First-principles data

## tungsten digermanide (space group I4/mmm), -0.5% isotropic strain within the (100) plane
CHGNet 0.3.0 (machine-learned potential) results
lowest zone-center optical phonon frequency (negative if imaginary): 70.51 cm^-1

## Al1 Ga3 P4 (space group P3m1), -2% axial strain in the [0001] direction
DFT-PBEsol results
lowest zone-center optical phonon frequency (negative if imaginary): 58.10 cm^-1

## In1 N2 Sc1 (space group P3m1)
DFT-PBEsol results
lowest zone-center optical phonon frequency (negative if imaginary): 121.2 cm^-1
one-third of the trace of the high-frequency dielectric tensor: 6.921

## Cd1 Hg1 S3 Zn1 (space group P3m1)
DFT-PBE results
lowest zone-center optical phonon frequency (negative if imaginary): 29.86 cm^-1

## KInBr2 (space group P-3m1)
PET-MAD-S 1.6 (machine-learned potential) results
lowest zone-center optical phonon frequency (negative if imaginary): 30.26 cm^-1

## Cu2 Ga1 O4 Sc1 (space group P-3m1), -3% isotropic strain within the (0001) plane
DFT-r2SCAN results
lowest zone-center optical phonon frequency (negative if imaginary): 53.66 cm^-1

## Nb1 Sb2 Ta1 (space group Imm2)
MACE-MPA-0+D3(BJ) (machine-learned potential) results
lowest zone-center optical phonon frequency (negative if imaginary): 104.7 cm^-1

## Al1 Ga1 In2 Se6 (space group R3)
DFT-PBEsol results
lowest zone-center optical phonon frequency (negative if imaginary): 51.95 cm^-1

## beta-lead fluoride
DFT-PBE results
lowest zone-center optical phonon frequency (negative if imaginary): 97.08 cm^-1

## In2NAs (space group Pmn21), +3.6% biaxial strain in the (001) plane, other dimensions held
DFT-PBE results
lowest zone-center optical phonon frequency (negative if imaginary): 44.71 cm^-1

## Cd2 F6 K1 Rb1 (space group Fm-3m)
DFT-PBE results
remark: doubtful
lowest zone-center optical phonon frequency (negative if imaginary): -88.84 cm^-1

## Cd1 Hf1 Rb2 Se4 (space group P-6m2)
PET-OMAD-S (machine-learned potential) results
lowest zone-center optical phonon frequency (negative if imaginary): 22.20 cm^-1

## Pb3Si3N8 (space group P-6)
MACE-MPA-0+D3(BJ) (machine-learned potential) results
lowest zone-center optical phonon frequency (negative if imaginary): -127.4 cm^-1

## Ge1 Si3 (space group P-6m2), +1.5% isotropic strain within the (11-20) plane
DFT-PBEsol results
lowest zone-center optical phonon frequency (negative if imaginary): 66.43 cm^-1

## C8 Si7 Sn1 (space group Pm)
PET-OMAD-S (machine-learned potential) results
lowest zone-center optical phonon frequency (negative if imaginary): 118.6 cm^-1

## fluorite-type nickel disilicide, under biaxial strain of +3% in the (001) plane, other dimensions fixed
DFT (LDA) results
lowest zone-center optical phonon frequency (negative if imaginary): 274.1 cm^-1